First-principles data

When WTi3N4 in P3m1 is calculated with PET-OMat-S (machine-learned potential), the volume is 12 Å3/atom. We ran DFT-r2SCAN on Zr3BN in R32 and found that its volume is 15 Å3/atom. We ran r²SCAN+SOC on AlRuAs in P4/nmm and found that its volume is 16 Å3/atom. We ran PET-OMAD-S (machine-learned potential) on TiTe4 in P4/mcc and found that its volume is 28 Å3/atom.